Computed values

Formula, Space group, Functional, Remark, Highest phonon wavenumber at q = 0 (without LO–TO splitting) [cm⁻¹]
C5 Ge1 Pb5 Sn1, No. 8, MACE-MPA-0 (machine-learned potential), without LO-TO splitting, 462